Within HSE, the Sc_Ga-Mn_Ga associate in wurtzite GaN (space group P63mc) (charge +2, spin 1, about Cs symmetry, nucleus: N with 1 Mn at 1.80 Å and 3 Ga at 2.04 Å, 1.8 Å from the atom with the most spin, mean of 2 alike) is found to have a principal ¹⁴N hyperfine value (smallest in size) of -0.55 MHz, a principal ¹⁴N hyperfine value (middle in size) of -0.98 MHz, a principal ¹⁴N hyperfine value (largest in size) of -8.20 MHz and a core-polarization part of the isotropic ¹⁴N hyperfine coupling of 2.27 MHz.
Within HSE, the Zr_Al-Be_Al associate in 2H-AlN (charge +1, spin 1/2, about C1 symmetry, nucleus: N with 3 Al at 1.88 to 1.89 Å, with the most spin) is found to have a principal ¹⁴N hyperfine value (smallest in size) of -13.0 MHz, a principal ¹⁴N hyperfine value (middle in size) of -13.0 MHz, a principal ¹⁴N hyperfine value (largest in size) of 93.6 MHz and a core-polarization part of the isotropic ¹⁴N hyperfine coupling of -35.3 MHz.